Computed values

PBE run on Ca₂Fe₃Ge₂ in No. 51 finished: lattice parameter a = 8.941 Å, length of lattice vector b = 4.011 Å, c-axis length = 7.371 Å
PBEsol run on Cs₂LiSbCl₆ in No. 139 finished: lattice parameter a = 7.354 Å, c-axis length = 10.40 Å, mass density = 3.586 g/cm^3, ⟨d_NN⟩ = 2.793 Å